First-principles data

Compound, Symmetry, Case, Functional, Remark, Result
BaSrMo2O8, Pm, +1.6% biaxial strain in the (100) plane, r2SCAN+SOC, -, volume 16.6 Å³/atom
Ag2BiNi3, "P-6m2, #187", -, HSE06, -, density of states within about 0.2 eV of the Fermi energy 0.482 states/eV per atom
ordered Hg0.75Mg0.25S, "P-43m, #215", -, PET-OMAD-S (machine-learned potential), without LO-TO splitting, maximum zone-center phonon frequency (no LO-TO splitting) 327 cm-1
Cu2GeS2Se, "Imm2, #44", -, LDA, -, density of states within about 0.2 eV of the Fermi energy 0.053 states/eV per atom
RuB (ruthenium monoboride), "P-6m2, #187", +2.4% (11-20) biaxial strain, HSE06, without LO-TO splitting, maximum zone-center phonon frequency (no LO-TO splitting) 507 cm-1
Ag3CaGe, "P4mm, #99", -, vdW-DF3-opt1, -, volume 20.5 Å³/atom
MoSeTe, R3m, -3% biaxial strain in the (0001) plane, rev-vdW-DF2, -, E_strain 24.75 meV per atom; mean in-plane stress σ∥ (positive = tensile) -5.878 GPa
ordered Rb0.25K0.75CuO, "Imm2, #44", -, r2SCAN, -, highest Γ-point phonon frequency of the simulation cell 630.0 cm-1; mixing energy relative to KCuO and RbCuO in the Cmcm structure 4.833 meV per atom